ferroelectric orthorhombic HfO2, hafnium-site tantalum next to hafnium-site magnesium, charge 0, spin 1/2, about C1 symmetry, nucleus: Hf with 7 O at 2.01 to 2.24 Å, 2.24 Å from the atom with the most spin | DD-PBE0 on HSE06 geometries (remark: this charge is never the stable one; the electron may be partly the host's own; the isotropic part lacks core polarization) | isotropic hyperfine coupling constant of ¹⁷⁷Hf: -15.3 MHz | ¹⁷⁷Hf dipolar HFC A_dip (A∥ = A_iso + 2A_dip): -0.69 MHz
clean p(2×2)-reconstructed Si(100) surface with asymmetric dimers, gain peak (mostly the antisymmetric C-H stretch of CH3 bonded to N) in the infrared difference spectrum (after less before, reacting groups only, field normal to the surface, 20 cm-1 line width) of the step SiMe3(NMe2) → SiMe3* + NMe2*, cell area 1.2 nm² | r2SCAN+rVV10 (remark: not checked against measurements; the product may have lower forms) | increase in infrared intensity per cell (equivalent single line of the same height): 21 km/mol